Computed values

## Ce-doped antipolar orthorhombic Pbca ZrO<sub>2</sub> with 12.5% of the cation sites occupied by Ce, 0% biaxial strain relative to the polar phase's (001) plane, lowest-energy orientation for this phase, one Zr<sub>28</sub>Ce<sub>4</sub>O<sub>64</sub> SQS cell
r2SCAN+rVV10 results
mean Bader charge of Ce: 2.41 e
mean Bader charge of Zr: 2.69 e
mean Bader charge of O: -1.33 e